DFT results

formula & symmetry & functional & result \\
\hline
KPbAcO$_3$ & P2$_1$/m & r2SCAN+rVV10 & b-axis electron effective mass 0.35 m0; electron effective mass along an axis tilted 6 degrees from [10$\bar{1}$] 0.46 m0; electron effective mass along an axis tilted 20 degrees from [101] 0.57 m0 \\
LiIn3F6 & Fm-3m & r2SCAN shifted to the HSE06 gap & E$_{onset}$ (direct absorption, α = 10/μm) 3.97 eV; linear absorption coefficient (direct transitions, 589 nm) 0.00 per μm; ideal solar cell efficiency for a 0.5 μm thick absorber with direct absorption only 0.1 % \\
Ti & Cmcm & DFT (r2SCAN) & DOS at E$_F$ 0.99 per eV per atom \\
Al$_7$Se$_{10}$ & R32 & r2SCAN+rVV10 & mean atoms-in-molecules (AIM) charge on Al 2.17 e; mean atoms-in-molecules (AIM) charge on Se -1.48 e \\